First-principles data

SiO$_2$(101) (α-cristobalite, 4.9 single silanols/nm²), band of the symmetric C-H stretch of CH3 bonded to C (2 modes per cell) at the reacting site after the step O-H* + Ru(EtCp)(dmpd) → O-Ru(dmpd)* + EtCpH (dmpd = 2,4-dimethylpentadienyl), 1.6 nm² supercell / r2SCAN+rVV10 (remark: such values missed their lab check in r2SCAN+rVV10; the product may have lower forms) / harmonic wavenumber of the band's lowest mode: 3006 cm-1 / harmonic wavenumber of the band's highest mode: 3012 cm-1